the decomposition of surface-bound CH<sub>3</sub>CH(CH<sub>3</sub>)OH to surface-bound CH<sub>3</sub>CH(CH<sub>3</sub>)O and H on Mo(110) with 1.7 coadsorbed C<sub>6</sub>H<sub>6</sub> per nm² (periodic surface cell of 1.75 square nanometres) was studied in rev-vdW-DF2, where its O–H distance in the transition state, breaking bond equals 1.18 Å, its absolute value of the transition-state imaginary frequency, frozen slab equals 1038 cm-1, its net Bader charge on the adsorbate in the activated complex equals -0.41 e and its change in forward activation energy on including zero-point energy equals -0.17 eV. OH_ads → H_ads + O_ads on the (100) surface of rhodium was studied in rev-vdW-DF2, where its O–H distance in the transition state, breaking bond equals 1.44 Å, its absolute value of the transition-state imaginary frequency, frozen slab equals 1191 cm-1, its net Bader charge on the adsorbate in the activated complex equals -0.62 e and its change in forward activation energy on including zero-point energy equals -0.20 eV.